ordered Hf0.5Ti0.5N [No. 160] / PET-OMat-S (machine-learned potential) / atomic volume: 13 Å^3/atom